With PBEsol on HSE06 geometries, we obtain for interstitial Rh in monoclinic HfO₂ (P2₁/c) (charge +2, spin 1/2, about Ci symmetry, nucleus: O with 4 Hf at 2.18 to 2.28 Å, 2.61 Å from the atom with the most spin, mean of 2 alike) a ¹⁷O isotropic hyperfine coupling constant of -38.5 MHz, an axial component of the ¹⁷O hyperfine tensor, (A∥ − A_iso)/2 of -14.2 MHz and an atomic spin population (Voronoi partitioning) of 0.095 electrons. With rev-vdW-DF2, we obtain for atomic H adsorbed on Ir(111) precovered with 6.2 CN per nm² (1.61 nm² cell) (remark: the search may have missed a lower arrangement of the layer) a net Bader charge of the adsorbate of -0.01 e, an adsorption-induced work function change of 0.29 eV and an upper end of the adsorbate's harmonic vibrational spectrum of 2129 cm^-1. With r2SCAN+rVV10, we obtain for rock salt AlN with In on 8.33% of the cation sites and La on 8.33% of the cation sites (stress-free, one quasi-random Al40In4La4N48 cell) (remark: not checked against measurements) a lattice parameter a of 4.274 Å. Calculations on the reaction O-H* + Ti(NMe2)4 → O-Ti(NMe2)3* + HNMe2 (first ligand exchange) on Si0.5Ge0.5(100), with OH on each dimer's Si and H on its Ge, on alternate sides of the row (1.22 nm² cell) with r2SCAN+rVV10 (remark: one random arrangement of the alloy) yield a formed Ti-O bond length in the final state (FS) of 1.87 Å. With RPBE, we obtain for S at the coincidence interface of Mo(110) with N-terminated WC-type TaN(0001) (one solute atom per 1.05 nm², matched at 15:14 surface cells, rotated by 0.4°, TaN strained by 1.4% and -0.7%) (remark: not checked against measurements; an idealized interface, with no sites tried inside the TaN) an energy change on moving the solute from a substitutional site in bulk Mo to the most stable segregation site of -0.86 eV. With RPBE on r2SCAN+rVV10 geometries, we obtain for a short-circuited TaN(111)/Hf₀.₅Zr₀.₅O₂(001)/TaN(111) capacitor with a polar Pca2_1 film and Ta-terminated electrodes (8 cation planes thick, ordered alloy, rock-salt TaN strained to fit the film, abrupt single-domain model, polarization counted from cubic fluorite, with 1 O removed for each outermost cation at its top interface, at the top electrode) (remark: the same calculation in r2SCAN+rVV10 missed its lab check; an electrode reconstructed; includes any change in the interface's bonding) an electron barrier with polarization pointing away from the electrode minus that with it pointing toward the electrode of 0.90 eV. Calculations on V_O near the amorphous-Al₂O₃/SnO(001) interface (3-coordinated site (all Al) in amorphous Al₂O₃, 3.8 Å away from interface 2) with TASK (remark: one site in one model; one charge is only metastable; the same calculation in HSE06 missed its lab check) yield a thermodynamic charge-state transition energy (+1/0) from the valence band top of SnO of -0.40 eV. Calculations on the aqueous oxidation of the Ge-H bond of Ge(GeH3)(SiH3)2-H (a cluster model of SiGe) by HO2⁻ (3 further explicit waters, etchant at 1 mol/L, one-step oxidation) with ωB97M-V/SMD//B3LYP-D4 (remark: this method missed its lab check) yield a ΔE_elec of the reactant complex vs. separated reactants of -26.5 kJ/mol and an electronic energy ΔE of the product complex referenced to the free reactants of -384.4 kJ/mol. With RPBE//r2SCAN+rVV10, we obtain for the reaction Sc(tfac)2* + F* → Sc vacancy + ScF(tfac)2(g) (tfac = trifluoroacetylacetonate) at a top Sc atom (originally bonded to 5 F) on ScF3(100) at its fivefold site (1.62 nm² cell) (remark: not checked against measurements; a state may be metastable; includes a rearrangement of the surface; the vacancy's form may be peculiar to r2SCAN+rVV10) a desorption energy of the etching product of 1.99 eV. Calculations on a C atom (bonded to 3 H and C; one of 2 alike) of intact adsorbed iPrOH on clean AlN(101̄0) (at a coverage of 1.08/nm²) with r2SCAN ΔSCF on r2SCAN+rVV10 geometries (remark: not checked against measurements; at best metastable, as a reacted form is lower) yield a C 1s chemical shift with respect to C bonded to 3 H and C in isopropyl alcohol vapor, averaged over 2 atoms of -0.07 eV, an initial-state part of the C 1s shift (relative to C bonded to 3 H and C in gaseous iPrOH, a mean over 2 such atoms) of 1.23 eV and a final-state (screening) part of the C 1s shift (relative to C bonded to 3 H and C in gaseous iPrOH, a mean over 2 such atoms) of -1.30 eV. With TASK on r2SCAN geometries, we obtain for SnO2 (P42/mnm) with Pb on 2.08% of the Sn sites (5.7×10²⁰ cm⁻³) (periodic array of neutral dopants, at the undoped r2SCAN lattice, no spin-orbit coupling) (remark: not checked against measurements) a zone-folding-corrected conduction-band group velocity relative to the undoped band's, at the Fermi level that one electron per dopant would give of 0.89, a conduction-band spectral weight after unfolding, at the energy one electron per impurity atom would reach of 73 %, a projection of the conduction band onto Pb atoms at the Fermi energy for one electron per dopant atom of 17 % and a host CB weight on the substitution site before doping (at EF for one electron per dopant) of 1.2 %. Calculations on interstitial H next to Si at the Al position in θ-Al₂O₃ (charge +1, spin 1/2, on the Al site with 4 O at a mean 1.77 Å, about C1 symmetry, nucleus: Al with 6 O at 1.86 to 1.99 Å, 4.0 Å from the atom with the most spin) with hybrid DFT (HSE06) (remark: this charge is never the stable one; the isotropic part lacks core polarization) yield an isotropic hyperfine parameter a for ²⁷Al of 19.1 MHz and a ²⁷Al anisotropic hyperfine constant b (A∥ = a + 2b) of 1.58 MHz. Calculations on the wet-etch step in which HF and H₃O⁺ in water jointly break the Ti-O bond of the TiO₂ cluster model Ti(OH)₂F-OTi(OH)₃ (pathway with the new ligand coordinating to the metal first, 3 additional explicit waters, preformed etchant complex at 1 mol/L) with LC-ωPBE-D3(BJ)/SMD//B3LYP-D4 (remark: this method missed its lab check; the change with temperature is unreliable; the metal has fewer neighbors than in many solids, so may react far more easily than its film; the metal may hold too few waters; ωB97M-V's barriers on metals are below measured ones; forms with a further bridge, which can be much lower, were left out) yield a log10 of the reaction rate per bond in 1/s from the Eyring equation at 80 °C with the preassociated etchant complex at 1 M of 5.9. With r2SCAN-D4//ωB97X-D3(BJ), we obtain for the reactant complex of the gas-phase abstraction Mo((CH3)3CN)2Cl2 + H → Mo(CH3C(CH2)(CH3)N)((CH3)3CN)Cl2 + H2 (multiplicity: doublet) (remark: not checked against measurements) a relative enthalpy at 298 K (vs. separated reactants) of -4.9 kJ/mol. Calculations on Pd3Be (Cmcm) ((010) top surface, current in that plane and perpendicular to [100], single crystal with fully diffuse surfaces) with r2SCAN + a Boltzmann size-effect model (remark: not checked against measurements; its bulk resistivity comes from a calculation that missed its lab check) yield a film resistivity ρ at t = 5 nm, T = 295 K of 17.0 μΩ·cm, a film resistivity ρ at t = 10 nm, T = 295 K of 13.7 μΩ·cm and a film resistivity ρ at t = 20 nm, T = 295 K of 11.2 μΩ·cm. Calculations on a C atom (in C9H21O3Ti; bonded to 3 H and C; one of 6 alike) of the adsorbed product of the step O-H* + Ti(OiPr)4 → O-Ti(OiPr)3* + iPrOH on non-crystalline Ta₂O₅ carrying 4.7 OH per nm² of surface (at a coverage of 0.79/nm²) with HSE06 ΔSCF on r2SCAN+rVV10 geometries (remark: not checked against measurements; one small patch, and a learned potential made the glass; the surface is metastable, as it has a lower form; the product may have lower forms) yield a core-level C 1s binding-energy shift (relative to C bonded to 3 H and C in gaseous Ti(OiPr)4) of -0.71 eV. With RPBE//rev-vdW-DF2, we obtain for the reaction Co(CO)4* → Co(CO)3* + CO* on Si-terminated CoSi2(111) precovered with 8.1 Cl per nm² (1.12 nm² cell) (remark: the surface itself rearranges; the reactant is unbound in this method, so this means little) an activation energy from the adsorbed reactant of 1.39 eV. Calculations on BCl3 adsorbed on bare IrO2(110) (coverage 0.83 per nm², intact) with rev-vdW-DF2 (remark: the thin slab distorts; at best metastable, as a reacted form is lower in r2SCAN+rVV10) yield a shortest interfacial Cl-Ir bond, adsorbate Cl to substrate Ir of 2.35 Å. With DFT (r2SCAN), we obtain for Zn diffusion by exchange with a vacancy in Ni₂Si (Pnma) (replacing nickel, paired with a nickel vacancy, b the shortest and c the longest axis) (remark: not checked against measurements; activation energies built on it missed their lab check) an Em along [010] of 1.22 eV, an upper bound on the migration barrier for three-dimensional diffusion of 1.40 eV and a peak energy of the highest impurity–vacancy exchange step, measured from the most strongly bound impurity–vacancy pair of 1.17 eV. Calculations on a shorted capacitor of wurtzite Zn0.67Mg0.33O (0001) between Si-ended NiSi2(111) electrodes (8 cation planes thick, ordered alloy with zigzag chains of the rarer cation, fluorite-type NiSi2 strained to fit the film, abrupt single-domain model, at the interface that the polarization points toward) with r2SCAN+rVV10 (remark: not checked against measurements; the film reconstructed here) yield an areal density of O(film)–Si(electrode) contacts of 1.2 per nm², a shortest O(film)–Si(electrode) distance of 1.72 Å, an average O(film)–Si(electrode) contact distance of 1.72 Å, an areal density of Zn(film)–Si(electrode) contacts of 8.6 per nm², a shortest Zn(film)–Si(electrode) distance of 2.38 Å and an average Zn(film)–Si(electrode) contact distance of 2.53 Å. Calculations on an In atom (neighbours O at 2.02, 2.05, 2.12 and 2.15 Å; nearest metal Zn at 3.14 Å; 3.97 Å from the defect) at an O vacancy with one H 2.2 Å away (charge 0; as H on metal; the missing O was bonded to 2 Ga and 1 Zn; the metals nearest to the vacant site are Ga at 1.9 Å, Zn at 2.5 Å, Ga at 2.7 Å, Zn at 3.1 Å and Zn at 3.2 Å) in amorphous 1:1:2 indium-gallium-zinc oxide with HSE06 on r2SCAN geometries (remark: not checked against measurements; a learned potential made the glass; this method's Ga and In couplings were 30 to 70% too small in two measured radicals; the isotropic part lacks core polarization; this form is never the stable one in HSE06) yield a ¹¹⁵In isotropic hyperfine coupling constant of 48.3 MHz, a ¹¹⁵In A-tensor principal value (smallest by absolute value) of 46.5 MHz, an intermediate-magnitude principal value of the ¹¹⁵In hyperfine tensor of 47.0 MHz and an A_max(¹¹⁵In) (hyperfine principal value of largest magnitude) of 51.3 MHz. With DFT (PBEsol), we obtain for the band of the bend of OH bonded to Si (mixed with the Si-O stretch of OH bonded to Si; motion of the slab's own bonds; 5 modes per cell) at the reacting site after the step Zr-O-H* + HfCl4 → Zr-O-HfCl3* + HCl (earlier: ZrCl4 binds at O-H and loses Cl as HCl, then H2O replaces the grafted group's Cl with OH, releasing HCl (three times)) on α-cristobalite SiO₂(101) with a single-silanol density of 4.9 nm⁻² (1.6 nm² supercell) (remark: not checked against measurements; the product may have lower forms; rough, from few k-points) an IR band intensity per simulation cell (sum over both field directions parallel to the surface) of 690 km/mol. Calculations on substitutional nitrogen (N_O) with additional hydrogen near the a-Al₂O₃/a-InGaZnO₄ heterointerface (at a depth of 0.2 Å in amorphous InGaZnO₄ from interface 1) with HISS (remark: one site in one model; includes a wider rearrangement of the stack; its depth differs with its charge; the passivant doesn't stay bonded at the defect; not checked against measurements) yield a binding energy Eb referenced to an isolated H atom, positive for a bound state, with the defect charge unchanged at +5 of 3.64 eV and a binding energy Eb referenced to an isolated H atom, positive for a bound state, with the defect charge unchanged at +4 of 2.72 eV. With PBEsol on r2SCAN geometries, we obtain for Ag dissolved in RhAl (Pm3̄m) (chemical potentials bounded by the elemental phases or spontaneous vacancy formation, competing compounds not considered) (remark: the same calculation in r2SCAN missed its lab check; this route is in doubt) a Q (V_Rh mechanism, equilibrium, Rh-rich, from the most stable site) of 7.82 eV and an activation energy for Rh-vacancy-mediated diffusion at equilibrium under Al-rich conditions, referenced to the most stable site of 3.29 eV.